DFT results

With r²SCAN+rVV10, we obtain for a C atom (in a molecule with no bond to the surface; bonded to 2 H, O and C; one of 4 alike) of intact adsorbed Si(OEt)4 on α-cristobalite SiO₂(101) slab terminated by 2.4 Me3SiO and 2.4 OH groups per nm² of surface (adsorbed at an areal density of 0.61/nm²) (remark: one of several forms of this termination) a d_C-H of 1.10 Å, a d_C-O of 1.43 Å, a bonded C–C distance of 1.51 Å and a height h above the top non-H atom of the adsorbate-free slab of -0.6 Å.
With r²SCAN molecular dynamics, we obtain for the recoil ejection of HfBr from the surface of initially bare amorphous HfO2, then modified (O replaced by 2 Br: 2.5 per nm²) (kick along the outward normal to the group HfBr as a whole with ligands that it shared with its neighbours, which has 3 Hf-O, 3 Hf-Br and 1 Br-Hf bonds to the surface and whose Hf lies 1.62 Å below the highest atom, 1.19 nm² cell at 0 K, one trajectory after a recoil of 20.29 eV, the departing fragment being the kicked atoms with any ligands that hung on them, less any that have broken away) (remark: a learned potential made the glass) a sum of the atomic-sphere magnetic moments of the departing fragment at 14.57 fs of 0.00 Bohr magnetons, a sum of the atomic-sphere magnetic moments of the departing fragment at 29.11 fs of 0.00 Bohr magnetons, a sum of the atomic-sphere magnetic moments of the departing fragment at 44.16 fs of 0.00 Bohr magnetons, a sum of the atomic-sphere magnetic moments of the departing fragment at 62.25 fs of 0.00 Bohr magnetons, a sum of the atomic-sphere magnetic moments of the departing fragment at 80.79 fs of 0.00 Bohr magnetons and a sum of the atomic-sphere magnetic moments of the departing fragment at 104.98 fs of 0.00 Bohr magnetons.
Calculations on a Ga atom (bonded to 4 O; 3.53 Å from the defect) (the lower in coupling of 2 such) at an O vacancy (charge +2; the missing O was bonded to 4 Ga; nearest metals Ga at 2.1 Å, Ga at 2.1 Å, Ga at 2.3 Å, Ga at 2.4 Å and Ga at 3.1 Å) in Ga₂O₃ in the amorphous phase with LAK on r²SCAN geometries (remark: such values missed their lab check; a learned potential made the glass) yield a C_Q(⁷¹Ga) of -16.5 MHz.
Calculations on the removal of one surface atom as GeF4(g) on surface formed by adsorbing 0.9 HF per nm² on fluorinated rutile GeO₂(110) with terminal and bridging F coverages of 5.6 and 5.6 nm⁻², respectively (1.07 nm² surface cell) with rev-vdW-DF2//r²SCAN+rVV10 (remark: not checked against measurements; an upper bound; sensitive to the slab's thickness) yield a lowest-energy removal cost among the sites examined, any ligands taken off the surface of 2.27 eV.
Calculations on the reaction Ge-Ge + HF → Ge-F + H-Ge of one molecule with one Ge-Ge bond in amorphous GeSe (at the bond with the lowest transition state found) with r²SCAN+rVV10 (remark: barely checked against measurements; a learned potential made the glass; probably about 0.2 eV too low, to judge by coupled cluster on molecules) yield a reaction barrier measured from the molecule's most stable state beside the bond of 0.69 eV.
With r²SCAN on r²SCAN+rVV10 geometries, we obtain for the adsorbed product of the step O-H* + O-SiCl3* → (O)2SiCl2* + HCl (earlier: SiCl4 binds at O-H and loses Cl as HCl) on surface-hydroxylated (0001) α-Al₂O₃ (areal density of bridging OH = 15.3 nm⁻²) (adsorbed at an areal density of 0.73/nm²) (remark: the product may have lower forms) a vacuum-level shift upon adsorption (vs. the adsorbate-free surface) of 1.09 eV.